First-principles data

Task: estimate the HSE06-D3(BJ)//r2SCAN+rVV10 result for the reaction O-H* + Ru(cymene)(chd) → O-Ru(chd)(cymene·H)* (Ru(cymene)(chd) = (1,3-cyclohexadiene)(p-cymene)ruthenium) at a full inhibitor layer of bis(dimethylamino)dimethylsilane (bound by SiMe2(NMe2)2 + H* → SiC4H12N* + C2H7N; 2.1 per nm²) on amorphous SiO2 with 4.1 OH/nm² (supercell area of 1.45 nm²) (remark: not checked against measurements; from a constrained structure, not a true saddle; one patch of a glass that a learned potential made; the slab has a lower form).
Answer: saddle-point energy relative to the isolated reactants 1.55 eV, surface reaction barrier starting from the adsorbed state 2.40 eV and ΔETS, inhibited minus uninhibited surface, each at its best site 1.19 eV